Computed values

| Crystal | Case | Functional | Smallest bonded C–C distance [Å] | C-C bond length (max) [Å] | Bonded C–O distance [Å] | Adsorbate–substrate bond distance d(C–Al) [Å] | Height z (z = 0 at the top heavy atom of the adsorbate-free surface) [Å] |
|---|---|---|---|---|---|---|---|
| clean (111) surface of aluminum | C atom (bonded to 2 C and O, and to Al of the surface) of intact adsorbed hexafluoroacetylacetone (enol), θ = 0.91 nm⁻² | r2SCAN+rVV10 | 1.48 | 1.52 | 1.50 | 2.16 | 2.4 |